Calculated properties

the gas-phase protolysis Si(CH3)3(OCH3) + CH3OH → Si(CH3)2(OCH3)2 + CH4 by r²SCAN-D4//ωB97X-D3(BJ) -> enthalpy of reaction at 298 K -122.5 kJ/mol
gas-phase proton-transfer reaction Sn(CH3)(OH)3 + H2O → Sn(OH)4 + CH4 by r²SCAN-D4//ωB97X-D3(BJ) -> enthalpy of reaction at 298 K -33.0 kJ/mol
gas-phase proton-transfer reaction Sn(CH3)2(OH)2 + H2O → Sn(CH3)(OH)3 + CH4 by PW6B95-D3(BJ)//ωB97X-D3(BJ) -> enthalpy of reaction at 298 K -49.5 kJ/mol
gas-phase ligand exchange Ti(N(CH3)2)2Cl2 + SiH2Cl2 → Ti(N(CH3)2)Cl3 + SiH2ClN(CH3)2 by PW6B95-D3(BJ)//ωB97X-D3(BJ) (remark: not checked against measurements) -> enthalpy of reaction at 298 K -28.7 kJ/mol
gas-phase ligand transfer Zr(N(CH3)2)4 + SiH2Cl2 -> Zr(N(CH3)2)3Cl + SiH2ClN(CH3)2 by PBE0-D3(BJ)//ωB97X-D3(BJ) (remark: not checked against measurements) -> enthalpy of reaction at 298 K -98.2 kJ/mol
gas-phase SiH2Cl2 activation by CoCl2 through oxidative addition to yield Co(SiH2Cl)Cl3 by CCSD(T)//ωB97X-D3(BJ) (remark: the same calculation in ωB97M-V missed its lab check on transition metals' reaction enthalpies; a large T1 diagnostic; a species has a lower, rearranged form; a species is a high-lying sextet, not what would really form) -> enthalpy of reaction at 298 K 251.5 kJ/mol
the gas-phase reaction Mo(CO)5 + SiF(OH)(OSiH3)2 → MoH(OSiF(OSiH3)2)(CO)5, second reactant: a molecular model of a silanol beside a fluoride; surface modeled: silica by ωB97M-V//ωB97X-D3(BJ) (remark: not checked against measurements; the path may end in a higher isomer of the product) -> enthalpy of reaction at 298 K -36.2 kJ/mol, molar Gibbs energy change on reaction at 100 °C and a pressure of 1 bar 35.1 kJ/mol, molar Gibbs energy change on reaction at 200 °C and a pressure of 1 bar 55.1 kJ/mol, molar Gibbs energy change on reaction at 300 °C and a pressure of 1 bar 75.0 kJ/mol, molar Gibbs energy change on reaction at 400 °C and a pressure of 1 bar 94.9 kJ/mol
gas-phase proton-transfer reaction WBr5 + N2H4 → W(NH2NH)Br4 + HBr by r²SCAN-D4//ωB97X-D3(BJ) (remark: the same calculation in ωB97M-V missed its lab check on transition metals' reaction enthalpies; strong spin-orbit coupling is left out) -> enthalpy of reaction at 298 K -47.2 kJ/mol
gas-phase proton-transfer reaction Mo(OH)2Cl2 + H2O → Mo(OH)3Cl + HCl by PW6B95-D3(BJ)//ωB97X-D3(BJ) (remark: the same calculation in ωB97M-V missed its lab check on transition metals' reaction enthalpies) -> enthalpy of reaction at 298 K 30.2 kJ/mol
gas-phase ligand exchange Ni(CH2CHCH2)Cp + Al(N(CH3)2)3 → Ni(N(CH3)2)Cp + Al(CH2CHCH2)(N(CH3)2)2 by r²SCAN-D4//ωB97X-D3(BJ) (remark: not checked against measurements) -> enthalpy of reaction at 298 K 142.1 kJ/mol
gas-phase ligand exchange CoCp2 + Al(CH3)3 → Co(CH3)Cp + Al(CH3)2Cp by PW6B95-D3(BJ)//ωB97X-D3(BJ) (remark: not checked against measurements) -> enthalpy of reaction at 298 K 100.6 kJ/mol
oxygen-transfer redox reaction IrCl(CO)2(g) + N2O(g) → IrOCl(CO)2(g) + N2(g) by PW6B95-D3(BJ)//ωB97X-D3(BJ) (remark: the same calculation in ωB97M-V missed its lab check on transition metals' reaction enthalpies; a ground state's spin is unsure; strong spin-orbit coupling is left out) -> enthalpy of reaction at 298 K -60.4 kJ/mol
gas-phase proton-transfer reaction PtHF5 + H2 → PtH2F4 + HF by r²SCAN-D4//ωB97X-D3(BJ) (remark: the same calculation in ωB97M-V missed its lab check on transition metals' reaction enthalpies; a species has a lower, rearranged form; strong spin-orbit coupling is left out) -> enthalpy of reaction at 298 K -354.6 kJ/mol
gas-phase proton-transfer reaction ZrH2Cl2 + H2 → ZrH3Cl + HCl by r²SCAN-D4//ωB97X-D3(BJ) (remark: the same calculation in ωB97M-V missed its lab check on transition metals' reaction enthalpies) -> enthalpy of reaction at 298 K 217.3 kJ/mol
gas-phase abstraction Rh(acac)(cod) + CH3 → Rh(CH3C(O)CHC(CH2)O)(cod) + CH4, acac: acetylacetonate, cod: 1,5-cyclooctadiene by PBE0-D3(BJ)//ωB97X-D3(BJ) (remark: the same calculation in ωB97M-V missed its lab check on transition metals' reaction enthalpies) -> enthalpy of reaction at 298 K -47.1 kJ/mol
the gas-phase protolysis W(OH)2Br3 + H2O → W(OH)3Br2 + HBr by ωB97M-V//ωB97X-D3(BJ) (remark: this method missed its lab check on transition metals' reaction enthalpies; strong spin-orbit coupling is left out) -> enthalpy of reaction at 298 K 7.0 kJ/mol, molar Gibbs energy change on reaction at 100 °C and a pressure of 1 bar 8.2 kJ/mol, molar Gibbs energy change on reaction at 200 °C and a pressure of 1 bar 8.1 kJ/mol, molar Gibbs energy change on reaction at 300 °C and a pressure of 1 bar 7.9 kJ/mol, molar Gibbs energy change on reaction at 400 °C and a pressure of 1 bar 7.6 kJ/mol
gas-phase protolysis ScCp2Cl + CH3OH → Sc(CH3O)CpCl + CpH by PW6B95-D3(BJ)//ωB97X-D3(BJ) (remark: the same calculation in ωB97M-V missed its lab check on transition metals' reaction enthalpies) -> enthalpy of reaction at 298 K 38.0 kJ/mol
homogeneous gas reaction Al(C2H5)3 + Br → Al(CH3CH)(C2H5)2 + HBr (abstraction by Br) by r²SCAN-D4//ωB97X-D3(BJ) -> enthalpy of reaction at 298 K 1.6 kJ/mol
gas-phase proton-transfer reaction GeH2(OH)2 + H2O → GeH(OH)3 + H2 by PW6B95-D3(BJ)//ωB97X-D3(BJ) -> enthalpy of reaction at 298 K -39.3 kJ/mol
the gas-phase protolysis Hf(OH)3I + H2O → Hf(OH)4 + HI by CCSD(T)//ωB97X-D3(BJ) (remark: the same calculation in ωB97M-V missed its lab check on transition metals' reaction enthalpies) -> enthalpy of reaction at 298 K 27.9 kJ/mol
gas-phase abstraction reaction of Si(CH3)4 with CH3 to give Si(CH2)(CH3)3 and CH4 by ωB97M-V//ωB97X-D3(BJ) -> enthalpy of reaction at 298 K -13.9 kJ/mol, molar Gibbs energy change on reaction at 100 °C and a pressure of 1 bar -22.4 kJ/mol, molar Gibbs energy change on reaction at 200 °C and a pressure of 1 bar -24.2 kJ/mol, molar Gibbs energy change on reaction at 300 °C and a pressure of 1 bar -25.8 kJ/mol, molar Gibbs energy change on reaction at 400 °C and a pressure of 1 bar -27.2 kJ/mol
gas-phase formation of MoO2BrCl and SiBr(CH3)3 from MoO2Br2 and SiCl(CH3)3 via ligand exchange by PW6B95-D3(BJ)//ωB97X-D3(BJ) (remark: not checked against measurements) -> enthalpy of reaction at 298 K 9.4 kJ/mol
the gas-phase protolysis RhHCl2 + H2 → RhH2Cl + HCl by r²SCAN-D4//ωB97X-D3(BJ) (remark: the same calculation in ωB97M-V missed its lab check on transition metals' reaction enthalpies) -> enthalpy of reaction at 298 K 43.4 kJ/mol
the gas-phase oxidative addition Ru(tmm)(CO)2 + SiHCl3 → RuH(SiCl3)(tmm)(CO)2, tmm: trimethylenemethane by r²SCAN-D4//ωB97X-D3(BJ) (remark: the same calculation in ωB97M-V missed its lab check on transition metals' reaction enthalpies; a species has a lower, rearranged form; the bond is only partly broken in the product) -> enthalpy of reaction at 298 K -123.5 kJ/mol